Simulation summary

Formula & Space group & Method & Result & measured \\
\hline
Cr₃V₃O₁₀ & P1̄ & r²SCAN+U & crystal density 4.83 g cm⁻³; energy relative to the most stable decomposition products 16 meV atom⁻¹ & - \\
Co₈O₉ & P3̄1m & r²SCAN+U & crystal density 6.25 g cm⁻³; energy relative to the most stable decomposition products 110 meV atom⁻¹ & - \\
Ag₂TaNbS₄ & R3m & DFT-r2SCAN & crystal density 6.89 g cm⁻³; energy of cohesion 4.89 eV per atom; density of states at the Fermi level 0.09 per eV per atom & - \\
CsAuO & Cmcm & DFT-r2SCAN & crystal density 6.23 g cm⁻³; energy relative to the most stable decomposition products 36 meV atom⁻¹; energy of cohesion 3.23 eV per atom & CsAuO (tetragonal, KAgO type, I-4): density 7.26 g/cm³ (directly measured density) \\
Ta₂Ni₉Zn & I4/mmm & DFT-r2SCAN & crystal density 11.36 g cm⁻³; energy relative to the most stable decomposition products -3 meV atom⁻¹; energy of cohesion 5.23 eV per atom; density of states at the Fermi level 0.49 per eV per atom & - \\
BAsO₃ & R3c & r²SCAN+D4 & crystal density 3.38 g cm⁻³; energy relative to the most stable decomposition products 74 meV atom⁻¹ & - \\
mercury telluride & P2/c & DFT-r2SCAN & crystal density 8.27 g cm⁻³; energy relative to the most stable decomposition products 54 meV atom⁻¹; energy of cohesion 1.51 eV per atom & HgTe (F-43m): cohesive energy 1.53 eV per atom (heats of formation); HgTe (zincblende, F-43m): density 8.21 g/cm³ \\
rubidium niobate & P4mm & DFT-r2SCAN & crystal density 4.64 g cm⁻³; energy relative to the most stable decomposition products 19 meV atom⁻¹; energy of cohesion 5.85 eV per atom & - \\
YBe₂F₇ & Imma & DFT-PBE & crystal density 1.49 g cm⁻³; energy relative to the most stable decomposition products 64 meV atom⁻¹; energy of cohesion 5.51 eV per atom & - \\
K₂PdP₂ & Cmcm & DFT-r2SCAN & crystal density 3.33 g cm⁻³; energy relative to the most stable decomposition products 207 meV atom⁻¹; energy of cohesion 2.95 eV per atom; density of states at the Fermi level 0.54 per eV per atom & density 3.142 g/cm³ (K2PdAs2 type, X-ray) \\
Si₃Br₇ & R3̄ & r²SCAN+D4 & crystal density 3.47 g cm⁻³; energy relative to the most stable decomposition products 202 meV atom⁻¹ & - \\
CuAc₂O₄ & I4/mmm & r²SCAN+rVV10 & crystal density 9.57 g cm⁻³; energy relative to the most stable decomposition products -26 meV atom⁻¹; energy of cohesion 6.21 eV per atom & - \\
Na₂AuSbS₄ & I4̄2m & DFT-r2SCAN & crystal density 3.88 g cm⁻³ & - \\
Ba2InReO6 & Fm-3m & DFT-r2SCAN & crystal density 7.96 g cm⁻³; energy relative to the most stable decomposition products 6 meV atom⁻¹; energy of cohesion 5.49 eV per atom; density of states at the Fermi level 0.45 per eV per atom & - \\
L21 Ni₂TaGa & - & DFT-r2SCAN & crystal density 11.77 g cm⁻³; energy relative to the most stable decomposition products 37 meV atom⁻¹; energy of cohesion 5.39 eV per atom; density of states at the Fermi level 0.48 per eV per atom & - \\
W₇Os₃B₂C₆ & P6̄m2 & DFT-r2SCAN & crystal density 16.45 g cm⁻³; energy relative to the most stable decomposition products 55 meV atom⁻¹; energy of cohesion 7.81 eV per atom & - \\